Calculated properties

## Nb<sub>3</sub>Se<sub>5</sub>Cl<sub>7</sub> [P2<sub>1</sub>/m, No. 11]
r²SCAN+rVV10 results
incompressibility: 20 GPa

## La<sub>2</sub>Co<sub>2</sub>Cu [Immm, No. 71]
r2SCAN results
incompressibility: 72 GPa

## Sc<sub>4</sub>Ru<sub>3</sub>Al [R-3m, No. 166]
r2SCAN results
incompressibility: 133 GPa

## Fe(TeO<sub>3</sub>)F [P2<sub>1</sub>/c, No. 14]
r²SCAN+U results
incompressibility: 69 GPa

## NaMg<sub>2</sub>TcN<sub>4</sub> [Pmn2<sub>1</sub>, No. 31]
r2SCAN results
incompressibility: 99 GPa

## Zr<sub>3</sub>PdS [Cmcm, No. 63]
r2SCAN results
incompressibility: 135 GPa

## Sr<sub>3</sub>LaMg<sub>4</sub> [P4/mmm, No. 123]
r2SCAN results
incompressibility: 23 GPa

## Ag3(NO3)2(SCN) [P-1]
r2SCAN results
incompressibility: 33 GPa